DFT results

| formula | system | method | remark | result |
|---|---|---|---|---|
| amorphous Si3N4 surface with 4.3 NH2 nm⁻² and 4.3 NH nm⁻² | reaction N-H* + MoOF4 → N-MoOF3* + HF at a full inhibitor layer of acetic acid (bound by AcOH + NH2* → C2H3O2* + NH3; 4.3 per nm²), in-plane cell area 1.16 nm², pressure of the gas 10 Pa | transition-state theory on optB88-vdW//r2SCAN+rVV10 | not checked against measurements; a structure isn't fully relaxed; from a constrained structure, not a true saddle; its edge-sharing tetrahedra may be unusually reactive; one patch of a glass that a learned potential made; the slab has a lower form; with estimated vibrations | Arrhenius activation energy of the reaction from the adsorbed state (400 °C) 1.37 eV; log10 of the rate constant of the reaction from the adsorbed state in s⁻¹ (400 °C) 3.0; log10 of the reverse rate constant in s⁻¹ (400 °C) 7.0; log10 of the reaction probability per collision (400 °C) -4.0 |
| ferroelectric orthorhombic (Pca2_1) Hf0.5Zr0.5O2(001) sandwiched between IrAl(110) electrodes under short-circuit conditions | 8-cation-layer film, cation-ordered, IrAl electrodes (CsCl structure) strained to the film's lattice, monodomain, sharp interfaces, polarization referenced to the cubic fluorite phase | PBEsol on r2SCAN+rVV10 geometries | the same calculation in r2SCAN+rVV10 missed its lab check; includes any change in the interface's bonding | change in the electron barrier on polarization switching (pointing away from the electrode minus toward it) 0.00 eV |